DFT results

Formula & Symmetry & Case & Method & K$_{0}$ [GPa] \\
\hline
Si$_{3}$Te$_{2}$Se & P-3m1, #164 & - & r2SCAN+rVV10 & 60 \\
MnCo & Pm-3m, #221 & - & r²SCAN & 206 \\
NiIr$_{2}$Se$_{4}$ & C2/m, #12 & - & r²SCAN & 85 \\
Ba$_{3}$Si$_{6}$O$_{12}$N$_{2}$ & P-3, #147 & - & r²SCAN & 78 \\
ZnIn$_{2}$SnP$_{4}$ & I-4, #82 & - & r²SCAN & 71 \\
K$_{2}$SrF$_{4}$ & I-42d, #122 & - & r²SCAN & 50 \\
BaPb & Cmcm, #63 & - & r²SCAN & 27 \\
Mn3Co3Ga2 & Pmmm & - & r²SCAN & 103 \\
Zr$_{4}$Ti$_{3}$ & P-6, #174 & - & r²SCAN & 92 \\
YPS$_{4}$ & P-1, #2 & - & r2SCAN+rVV10 & 23 \\
CaLaNi2 & Amm2 & - & r²SCAN & 45 \\
CaSc$_{2}$F$_{8}$ & I-42m, #121 & - & r²SCAN & 86 \\
Ba$_{2}$AgScO$_{4}$ & P4/mmm, #123 & - & r²SCAN & 91 \\
Lu$_{2}$MnSe$_{4}$ spinel & - & - & r²SCAN & 60 \\
TiSn$_{2}$O$_{6}$ & Pbcn, #60 & spin polarisation off & r²SCAN & 210 \\
YCuSn$_{2}$ & P2$_{1}$/m, #11 & - & r²SCAN & 74 \\
quadruple perovskite YCu$_{3}$Cr$_{4}$O$_{12}$ & - & - & r2SCAN+U & 235 \\
ZrTi$_{2}$Ge & P4$_{2}$/n, #86 & - & r²SCAN & 119 \\
SrAg$_{10}$Al$_{2}$ & P4/nmm, #129 & - & r²SCAN & 86 \\
SrHI & P4/nmm, #129 & - & r2SCAN+rVV10 & 22 \\
LaMoO$_{4}$ & C2/c, #15 & - & r2SCAN+U & 132 \\
ErMnO$_{3}$ & Pnma, #62 & - & r²SCAN & 181 \\
Y$_{2}$RuGe$_{2}$ & C2/m, #12 & - & r²SCAN & 104 \\
CrSi & P2$_{1}$3, #198 & - & PBEsol & 221 \\